DFT results

Calculations on a (010)-oriented surface of ScBiSe3 in P2_1/m (7.9 Å thick film) with TASK yield an EA of 3.70 eV.
With vdW-DF, we obtain for a nanosheet of scandium(III) selenide in R-3m (1-layer-thick film) an EA of 4.77 eV.
Calculations on a neutral Se-on-Te antisite in a sheet of CuBiSeTe (32-atom cell) with PBEsol+D3 yield an EA of 4.88 eV.
Calculations on a (11-20)-oriented surface of Li2NbVSe4 in P-6m2 (5.1 Å thick film) with hybrid DFT (HSE06) yield an EA of 4.49 eV.
With r2SCAN+rVV10, we obtain for a (010)-oriented surface of cobalt pyrophosphate in P2_1/c (14.5 Å thick film) (remark: not the ground state) an EA of 4.74 eV.
Calculations on a (100)-oriented surface of BeZn2Te3 in Imm2 (6.3 Å thick film) with r2SCAN+rVV10 yield an EA of 3.67 eV.
With hybrid DFT (HSE06), we obtain for a Te dopant on a P site in a sheet of LiAlP2S6 (1 of 8 replaced) an EA of 4.89 eV.
Calculations on the (11-20) surface of Ga4NP2As in P3m1 (3.7 Å film) with DFT (r2SCAN) yield an EA of 3.26 eV.
With TASK, we obtain for a (110)-oriented surface of LiCaCoH6 in F-43m (4.7 Å thick film) an EA of 1.62 eV.
With hybrid DFT (HSE06), we obtain for the (100) surface of LaInOSe2 in P4/nmm (6.1 Å film) an EA of 3.02 eV.
With hybrid DFT (HSE06), we obtain for a (110)-oriented surface of Pb2Sn4S3Se3 in P2/m (3.6 Å thick film) an EA of 3.85 eV.
With DFT (PBEsol), we obtain for a (11-20)-oriented surface of CsScMnBr6 in P312 (3.4 Å thick film) an EA of 3.66 eV.
Calculations on a sheet of At2Br in C2 (1 layer) with rev-vdW-DF2 yield an EA of 4.88 eV.
With r2SCAN+D3(BJ), we obtain for a (11-20)-oriented surface of corundum-type titanium(III) oxide in R-3c (10.1 Å thick film) an EA of 3.76 eV.
With TASK, we obtain for a (001)-oriented surface of SrBiBS4 in C2/m (14.6 Å thick film) an EA of 3.35 eV.
With HISS, we obtain for a (010)-oriented surface of CdSiPAs in Cc (12.2 Å thick film) an EA of 4.12 eV.
Calculations on a (110)-oriented surface of ordered Zr0.5Ti0.5O2 in I4_1md (7.1 Å thick film) with DFT (PBEsol) yield an EA of 4.87 eV.
With rMS-RPBEl, we obtain for a nanosheet of ZrSnS3Se in Pmn2_1 (3L) (remark: doubtful) an EA of 5.89 eV.
With hybrid DFT (HSE06), we obtain for a (001)-oriented surface of CsO4Br in I4_1/amd (11.1 Å thick film) an EA of 2.61 eV.
Calculations on a (100)-oriented surface of BaSrSi in Pnma (12.6 Å thick film) with SG4 yield an EA of 1.57 eV.
With PBEsol+D3, we obtain for a sheet of HgPF6Br in P1 (2 layers) (remark: doubtful) an EA of 9.78 eV.
Calculations on a (100)-oriented surface of YFeF6 in C2/m (13.1 Å thick film) with HISS yield an EA of 6.94 eV.
With DFT (r2SCAN), we obtain for a film, in (11-20) orientation, of silver indium selenide (roughly 9 angstroms thick, using the ordered phase's crystallographic axes, outermost selenium atoms replaced by sulfur) an EA of 4.73 eV.
Calculations on a (11-20)-oriented surface of lithium borocarbide in P6_3/mmc (6.9 Å thick film) with DFT (PBEsol) yield an EA of 3.42 eV.